DFT results

With HISS, we obtain for interstitial H near the a-HfO2/a-Al2O3 interface (within amorphous Al2O3, 1.9 Å off interface 2, attached to 1 O in charge state q = +1, to 2 Hf in charge state q = -1) (remark: one site in one model; its depth differs with its charge; the same calculation in HSE06 missed its lab check) a thermodynamic transition level ε(+1/-1) relative to the valence band maximum of amorphous HfO2 of 4.02 eV.